At the r²SCAN with HSE06 band edges level, the point defect $\mathrm{Cu_{Al}}$ in chalcopyrite AlCuSe$_{2}$ (I$\bar{4}$2d) (remark: further charges may be stable) shows an unpaired electron count at charge 0 of 2, an unpaired electron count at charge -1 of 1 and an unpaired electron count at charge -2 of 0.00.
At the r²SCAN with HSE06 band edges level, Sm on the Mg site in Mg<sub>3</sub>(BO<sub>3</sub>)<sub>2</sub> (Pnnm, #58) (site 4f at 0 0.5 0.19, in the growth that favours it most) (remark: further charges may be stable) shows a defect formation energy at mid-gap of 1.14 eV.
At the r²SCAN level, an orthorhombic N$_{3}$ScY$_{2}$(010) slab (Immm) (terminated by N3ScY2 over N3ScY2) shows a half the trace of the surface stress tensor (tensile positive) of 2.6 N/m.
At the HSE06 level, the point defect $\mathrm{V_{La}}$ in rhombohedral LaSbSrTe (R3m) (remark: further charges may be stable) shows a trap level E$_{t}$ − E$_{v}$ (+2/+3) of 0.14 eV, a trap depth E$_{c}$ − E$_{t}$ (+2/+3) of 0.77 eV, a trap level E$_{t}$ − E$_{v}$ (+1/+2) of 0.23 eV, a trap depth E$_{c}$ − E$_{t}$ (+1/+2) of 0.68 eV, a trap level E$_{t}$ − E$_{v}$ (-3/+1) of 0.68 eV and a trap depth E$_{c}$ − E$_{t}$ (-3/+1) of 0.23 eV.
At the r²SCAN with HSE06 band edges level, the point defect $\mathrm{V_{S}}$ in tetragonal S$_{2}$Sr (I4/mcm) (in the growth that favours it most) shows a formation energy (charge 0, Fermi level at VBM) of 1.26 eV.
According to PBE0, $\mathrm{V_{O}}$-$\mathrm{Y_{La}}$ in A-type La$_{2}$O$_{3}$ has a metastable trap level E$_{t}$ − E$_{v}$ (-1/0) of 5.49 eV and a metastable trap level E$_{t}$ − E$_{v}$ (-2/-1) of 5.50 eV.
According to DD-RSH-CAM, the point defect $\mathrm{H_{i}}$ in cubic BiMg$_{3}$N (Pm$\bar{3}$m) has a trap level E$_{t}$ − E$_{v}$ (0/+1) of 1.12 eV and a trap depth E$_{c}$ − E$_{t}$ (0/+1) of 0.00 eV.
According to HSE06, $\mathrm{H_{i}}$-$\mathrm{Zr_{Al}}$ in alpha-Al$_{2}$O$_{3}$ has a pair binding energy ($\mathrm{Zr_{Al}}$ (q = +1) + $\mathrm{H_{i}}$ (q = +1) -> ($\mathrm{Zr_{Al}}$–$\mathrm{H_{i}}$) (q = +2), positive = bound) of -0.24 eV, a pair binding energy ($\mathrm{Zr_{Al}}$ (q = +1) + $\mathrm{H_{i}}$ (q = -1) -> ($\mathrm{Zr_{Al}}$–$\mathrm{H_{i}}$) (q = 0), positive = bound) of 2.22 eV, a pair binding energy ($\mathrm{Zr_{Al}}$ (q = 0) + $\mathrm{H_{i}}$ (q = -1) -> ($\mathrm{Zr_{Al}}$–$\mathrm{H_{i}}$) (q = -1), positive = bound) of 1.38 eV and a pair binding energy ($\mathrm{Zr_{Al}}$ (q = -1) + $\mathrm{H_{i}}$ (q = -1) -> ($\mathrm{Zr_{Al}}$–$\mathrm{H_{i}}$) (q = -2), positive = bound) of 0.75 eV.
According to r²SCAN, a L21 Fe$_{2}$SiTi(110) slab (terminated by Fe2SiTi over Fe2SiTi) has a workfunction of 4.42 eV.
At the HSE06 level, a random alloy of Lu1.5Bi0.5Sn2O7 (Fd-3m) shows a calculated energy band gap of 4.51 eV.
At the r²SCAN level, the (101) surface of Ta2S (Pbcm) (ending in S (out of TaS2) over Ta, Ta, half a plane of Ta2S2, Ta, TaS2, Ta, Ta, TaS (out of TaS2) and Ta) shows a half the trace of the surface stress tensor (tensile positive) of 0.9 N/m.
At the HSE06 level, $\mathrm{In_{Ge}}$-$\mathrm{In_{Ge}}$ in diamond-cubic Ge (Fd$\bar{3}$m) shows a pair binding energy (Fermi level at the valence band maximum, positive = bound) of 0.13 eV, a pair binding energy (Fermi level in the middle of the gap, positive = bound) of -0.51 eV, a pair binding energy (Fermi level at the conduction band minimum, positive = bound) of -0.70 eV and a pair binding energy (neutral pair from neutral constituents, positive = bound) of 0.13 eV.
At the r²SCAN+rVV10 with HSE06 band edges level, Ge vacancy in Ag2CdGeTeSe3 (Cm) (remark: further charges may be stable) shows a trap level E$_{t}$ − E$_{v}$ (+1/+2) of 0.28 eV and a trap depth E$_{c}$ − E$_{t}$ (+1/+2) of 0.41 eV.
At the r²SCAN with HSE06 band edges level, interstitial H in CuAu-ordered CuInS2 (P-4m2) (in the growth that favours it most) shows a defect formation energy at mid-gap of 1.41 eV.
According to r²SCAN, a δ-O$_{7}$Si$_{2}$Y$_{2}$(010) slab (Pnma) (terminated by Y over 2 O) has a calculated energy gap at the surface of 3.35 eV.
According to r²SCAN+rVV10, a triclinic AgAs$_{2}$F$_{12}$(001) slab (P$\bar{1}$) (terminated by F over F and AsF) (remark: The electron affinity lies outside the usual range, so it may be wrong) has a sphere-integrated magnetisation of the outermost silver atoms of 0.61 μB.
According to r²SCAN, a tetragonal Co$_{3}$Ga$_{4}$Mn(104) slab (P4/mmm) (terminated by Co3Ga4Mn over Co3Ga4Mn) has a half the trace of the surface stress tensor (tensile positive) of 2.4 N/m.
According to r²SCAN with HSE06 band edges, the point defect $\mathrm{Ca_{Y}}$ in spinel MgS$_{4}$Y$_{2}$ (remark: further charges may be stable) has a trap level E$_{t}$ − E$_{v}$ (-1/0) of 0.50 eV and a trap depth E$_{c}$ − E$_{t}$ (-1/0) of 2.29 eV.
At the r²SCAN with HSE06 band edges level, the point defect $\mathrm{Co_{Zn}}$ in zinc-blende SeZn (F$\bar{4}$3m) (in the growth that favours it most) (remark: further charges may be stable) shows a defect formation energy at mid-gap of 0.01 eV.
At the HSE06 level, Si on As's site next to Te on As's site in zinc-blende GaAs (F-43m) shows a pair binding energy (Fermi level at the valence band maximum, positive = bound) of 0.29 eV, a pair binding energy (Fermi level in the middle of the gap, positive = bound) of 0.29 eV, a pair binding energy (Fermi level at the conduction band minimum, positive = bound) of 0.29 eV and a pair binding energy (neutral pair from neutral constituents, positive = bound) of 1.64 eV.
According to r²SCAN+U, an orthorhombic O$_{10}$P$_{2}$SrV$_{2}$(010) slab (Fdd2) (terminated by V over 2 O, from the bulk band edges) has an electron affinity (EA) of 6.04 eV.
According to r²SCAN+rVV10, a tetragonal AsCa$_{2}$OSbSr$_{2}$(210) slab (I4mm) (terminated by AsCa2OSbSr2 over AsCa2OSbSr2) has a surface energy per unit area of 1.13 J/m^2.
According to r²SCAN, $\mathrm{Mg_{Hf}}$-$\mathrm{C_{O}}$ in monoclinic HfO$_{2}$ has a ΔE relative to the closest pair (lowest found, q = -4, d = 4.6 Å) of -0.83 eV and a ΔE relative to the closest pair (lowest found, q = -4, d = 4.92 Å) of -0.89 eV.
According to HSE06, $\mathrm{Mg_{Si}}$-$\mathrm{Mg_{Si}}$ in β-N$_{4}$Si$_{3}$ (remark: Mg_Si–Mg_Si(-4) may not be converged) has a pair binding energy (Fermi level at the conduction band minimum, positive = bound) of -2.40 eV.